Nb4W5 (No. 139) by DFT (r2SCAN) -> calculated density 14.25 g/cm3, energy above the lowest-energy combination of other phases 16 meV/atom, total density of states (TDOS) at EF 0.53 per eV per atom
Ta4NiGa (No. 124) by DFT (r2SCAN) -> elongation ratio of the Wulff shape 1, flatness of the equilibrium crystal habit 1.03, weighted surface energy γ̄ (Wulff shape) 2.76 J m-2, 5 nm particle formation energy 0.058 eV per atom, sphericity (Wulff construction) 0.97
Ca2PtCu (P21/m), (100) surface by DFT (r2SCAN) -> work function φ 2.4 eV
Bi7Cu16TaO32 (No. 5) by r2SCAN+U -> volume per atom 11 Å3/atom